Simulation summary

formula & space group & system & method & remark & result \\
\hline
amorphous Si3N4 with 4.3 NH2 and 4.3 NH per nm² & - & reaction N-H* + Ru(tmm)(CO)3 → N-Ru(CO)3(tmm·H)* (Ru(tmm)(CO)3 = tricarbonyl(trimethylenemethane)ruthenium) at a full inhibitor layer of dichlorodimethylsilane (bound by SiMe2Cl2 + H* → SiC2H6Cl* + HCl; 2.6 per nm²), 1.16 nm² cell & ωB97M-V//r2SCAN+rVV10 & not checked against measurements; from a constrained structure, not a true saddle; its edge-sharing tetrahedra may be unusually reactive; one patch of a glass that a learned potential made; the slab has a lower form & transition-state energy (relative to the separated reactants) 1.94 eV; activation barrier (from the adsorbed state) 2.55 eV; shift of the transition-state energy by the inhibitor (inhibited less uninhibited surface, each at its best site) 1.39 eV \\
4H-SiC & P63mc & P on Si's site next to a vacancy of Si, 4H polytype, charge 0, spin 3/2, on the hexagonal site of Si and the quasi-cubic site of Si, about Cs symmetry, nucleus: P with 4 C at 1.75 to 1.84 Å, part of the defect, 4.91 Å from the atom with the most spin & HSE06 & - & net spin on the atom (in its Voronoi cell) 0.008 electrons; net s spin on the atom (in its PAW sphere) -0.002 electrons; net p spin on the atom (in its PAW sphere) -0.007 electrons; net d spin on the atom (in its PAW sphere) 0.013 electrons \\